{"formula": "bare Mo(110)", "case": "reaction MoO2Cl2 → MoO2Cl* + Cl* at a full inhibitor layer of iodoethane (bound by EtI → C2H5* + I*; 2.6 per nm²), 1.54 nm² cell, gas at 10 Pa", "xc": "transition-state theory on rev-vdW-DF2//r2SCAN+rVV10", "remark": "not checked against measurements; a higher saddle may lie on the way; from a constrained structure, not a true saddle; the inhibitors move aside, over an unknown barrier; with estimated vibrations", "log10 of the rate constant of the reaction from the adsorbed state in s⁻¹ (400 °C)": 12.6, "log10 of the reverse rate constant in s⁻¹ (400 °C)": 8.6, "log10 of the reaction probability per collision (400 °C)": 0.0}